SCAN run on W₂GeSi₃ (No. 39) finished: density of states within about 0.4 eV of the Fermi energy = 0.111 states/eV per atom
GGA-PBEsol run on HfZrTiN₃ (No. 12), +0.5% biaxial strain in the (001) plane finished: density of states within about 0.4 eV of the Fermi energy = 0.311 states/eV per atom, energy relative to the unstrained structure = 0.808 meV/atom, mean in-plane stress (negative in compression) = 2.489 GPa
revPBE+SOC run on TaMoC₂ (No. 12), on the lattice of TaNbC2 (remark: doubtful) finished: density of states within about 0.4 eV of the Fermi energy = 0.457 states/eV per atom
r²SCAN run on WMo₂VS₈ (No. 44), -2.4% biaxial strain in the (010) plane finished: density of states within about 0.4 eV of the Fermi energy = 0.236 states/eV per atom
LDA run on W₂MoO₉ (No. 123), at 4 GPa finished: density of states within about 0.4 eV of the Fermi energy = 0.226 states/eV per atom
PBE+D3 run on Zn₂AgBiO₄ (No. 26) finished: density of states within about 0.4 eV of the Fermi energy = 0.316 states/eV per atom
GGA-PBEsol run on Ba₃ZrOsO₇ (No. 107), on the lattice of Sr3ZrOsO7 finished: density of states within about 0.4 eV of the Fermi energy = 0.268 states/eV per atom, spin polarization around the Fermi energy = -0.21 %, maximum site-projected spin moment = 0.069 μ_B
GGA-PBEsol run on PbRu₃O₈ (No. 65), -1.5% biaxial strain in the (001) plane finished: density of states within about 0.4 eV of the Fermi energy = 0.560 states/eV per atom
revPBE run on V₃CrO₈ (No. 65), +1% biaxial strain in the (001) plane finished: density of states within about 0.4 eV of the Fermi energy = 0.408 states/eV per atom, spin polarization around the Fermi energy = 82.29 %, maximum site-projected spin moment = 2.426 μ_B
r²SCAN run on Cu4SnSiO8 (P2/m) finished: density of states within about 0.4 eV of the Fermi energy = 0.493 states/eV per atom
GGA-PBE run on Li8VO6 (R-3), +1.5% biaxial strain in the (0001) plane (remark: doubtful: the average over energy may be far from the value at the Fermi level itself, and can even change the other way) finished: density of states within about 0.4 eV of the Fermi energy = 0.225 states/eV per atom
GGA-PBEsol run on NbSi3C4 (P3m1) finished: density of states within about 0.4 eV of the Fermi energy = 0.170 states/eV per atom
PW91 run on Hf5TaN6 (P2/m) finished: density of states within about 0.4 eV of the Fermi energy = 0.305 states/eV per atom
GGA-PBEsol run on cubic strontium ferrate(IV), spins alternating (111) planes finished: density of states within about 0.4 eV of the Fermi energy = 0.334 states/eV per atom, maximum site-projected spin moment = 2.775 μ_B [lab value: SrFeO3 (perovskite, Pm-3m): ordered moment = 2.7 μB (for Fe, 77 K, helical spin structure)]
LDA run on Pb3Si4Ge7 (Cm), on the lattice of Sn3Si4Ge7 finished: density of states within about 0.4 eV of the Fermi energy = 0.115 states/eV per atom
PBE+D3(BJ) run on Nb₂Mo₂SSe₇ (No. 156), -1% biaxial strain in the (0001) plane finished: density of states within about 0.4 eV of the Fermi energy = 0.393 states/eV per atom, energy relative to the unstrained structure = 2.855 meV/atom, mean in-plane stress (negative in compression) = -2.160 GPa
r²SCAN run on Al₄ZrC₄ (No. 164) finished: density of states within about 0.4 eV of the Fermi energy = 0.104 states/eV per atom
r²SCAN run on HfTi₂Mo₃N₆ (No. 156) finished: density of states within about 0.4 eV of the Fermi energy = 0.485 states/eV per atom
GGA-PBEsol run on In3Al3N2As4 (P3m1), at 0.5 GPa finished: density of states within about 0.4 eV of the Fermi energy = 0.117 states/eV per atom
GGA-PBE run on hexagonal MnPtGa (P63/mmc), spins alternating (0001) planes finished: density of states within about 0.4 eV of the Fermi energy = 0.537 states/eV per atom, maximum site-projected spin moment = 3.528 μ_B, total energy relative to the ferromagnetically initialized calculation = -25.77 meV per Mn atom
GFN1-xTB (tight binding) run on SnSi₅C₂Ge₄ (No. 8) finished: density of states within about 0.4 eV of the Fermi energy = 0.091 states/eV per atom, GH = 44.97 GPa, Hill-averaged Young's modulus = 116.0 GPa, ν (Hill average) = 0.290, Vickers hardness (empirical model) = 6.790 GPa, polycrystalline longitudinal sound velocity = 6.028 km/s
GGA-PBE run on W₃Mo₅N₈ (No. 8), +2% biaxial strain in the (001) plane, other dimensions held finished: density of states within about 0.4 eV of the Fermi energy = 0.389 states/eV per atom
GGA-PBE run on Y2Ni8GaAl (Cmmm) finished: density of states within about 0.4 eV of the Fermi energy = 0.666 states/eV per atom
PBE+D3(BJ) run on TaMoSe₄ (No. 164), -1.5% biaxial strain in the (0001) plane finished: density of states within about 0.4 eV of the Fermi energy = 0.365 states/eV per atom, energy relative to the unstrained structure = 6.549 meV/atom, mean in-plane stress (negative in compression) = -3.356 GPa